Computed values

Sr2LaPuO6 (P21/c) by r²SCAN+U => mean Bader charge (Sr) 1.61 e, mean Bader charge (La) 2.11 e, mean Bader charge (Pu) 2.57 e, mean Bader charge (O) -1.32 e
tetragonal Au1 Fe1 Y2 (P4/mmm, #123) by r2SCAN meta-GGA => reflectance (450 nm) 37 %, reflectance (550 nm) 43 %, reflectance (633 nm) 50 %, reflectance (650 nm) 53 %
orthorhombic Ag4 Al5 La2 (Immm, #71) by r2SCAN meta-GGA => shear modulus 41.9 GPa, Young's modulus 107 GPa, Poisson ratio 0.27, density 6.01 g/cm³, hydrostatic bulk modulus 76.2 GPa, universal anisotropy index 0.20
trigonal Bi1 Cs1 H1 In1 (P3m1, #156) by r²SCAN+rVV10 => calculated band gap 0.27 eV
monoclinic In1 Na3 P2 (P2₁/c, #14) by r2SCAN meta-GGA => energy above hull 0.0 meV/atom, cohesive energy 2.61 eV/atom, density 3.10 g/cm³
hexagonal Ge3 Mn10 Si3 (P6̄2m, #189) by r2SCAN meta-GGA => states at the Fermi level 0.37 per eV per atom
tetragonal Cu2 Dy1 O2 Se2 Tb1 (P4mm, #99) by r2SCAN meta-GGA (remark: 4f levels left out) => energy above hull 8 meV/atom, density 8.11 g/cm³
monoclinic C₁₈H₁₄N₂O₂S₂ (P2₁/c, #14) by r²SCAN+rVV10 => mean Bader charge (C) 0.19 e, mean Bader charge (H) 0.06 e, mean Bader charge (O) -1.16 e, mean Bader charge (N) -1.27 e, mean Bader charge (S) 0.23 e